Calculated properties

According to r2SCAN+rVV10, a (041) slab of ScAuAl₂ (Cmcm) has an electron work function of 4.10 eV.

At the spin-polarised G₀W₀@r2SCAN (with PBEsol+U's spin-orbit coupling added) level, tetragonal spinel CoMn₂O₄ (start: r²SCAN) shows an Eg (r²SCAN+G₀W₀+SOC) of 1.75 eV, a splitting between majority- and minority-spin CBMs in r²SCAN-based G0W0 with spin-orbit interaction of 0.00 eV and a r2SCAN+G0W0+SOC separation between the conduction band edge and the lowest unoccupied d state of 0.00 eV.

At the DD-RSH-CAM level, CaGeO₃ perovskite (Pnma) shows a theoretical band gap energy Eg from DD-RSH-CAM of 5.32 eV.

At the r²SCAN level, ordered Hf₀.₅Zr₁₃.₅Te₁₃ (Amm2) shows a mean atomic volume of 24.3 Å³ per atom.

At the r²SCAN level, La₁₂Y₁₁AlO₂₄(O₂)₁₂ (Cm) shows a ρ of 5.66 g/cm3, an energy relative to competing phases of 69 meV/atom and an energy of cohesion of 6.33 eV/atom.

According to evGW0, ordered Ba₀.₅Sr₀.₅O (R-3m) has a theoretical Eg of 4.87 eV.

At the r²SCAN level, Ti₅Ga₃Al (P6₃/mcm) shows a ρ of 5.51 g/cm3, an energy relative to competing phases of 43 meV/atom, an energy of cohesion of 4.41 eV/atom and a Fermi-level density of states of 0.62 per eV per atom.

At the r2SCAN, without spin-orbit coupling, over all directions level, CuAlP₂S₆ (R3) shows a conduction-band effective mass of 0.36 mₑ.

According to r²SCAN, Tc₅Si₃ (I4/mcm) has a shear modulus μ of 113 GPa and a tensile modulus of 298 GPa.

At the r²SCAN level, Zr2Ti2Co2Ga5 (P2/m) shows a magnetic moment per atom of 0.00 μB per atom.

At the r²SCAN level, ordered Ta₀.₂Nb₀.₈C (R-3m) shows a ΔHf of -0.65 eV/atom.

According to r²SCAN, Y₂NiGaGe₅ (Amm2) has a ΔHf of -0.55 eV/atom.